Simulation summary

crystal & symmetry & case & method & result \\
\hline
Sr2MnVO6 & C2/m & - & PBE+U & lattice parameter a 9.471 angstrom; lattice constant b 5.595 angstrom; unit-cell parameter c 5.632 angstrom; interaxial angle β in the conventional cell 126.1 degrees \\
MoSi2-type Au2Al & - & under 4 GPa pressure & DFT-PBEsol & lattice parameter a 3.297 angstrom; unit-cell parameter c 8.684 angstrom; mass per unit volume 14.81 g/cm^3; nearest-neighbor distance averaged over all atoms 2.700 angstrom; minimum distance from Al to its nearest neighbors 2.700 angstrom; longest Al bond length in the first coordination shell 3.297 angstrom \\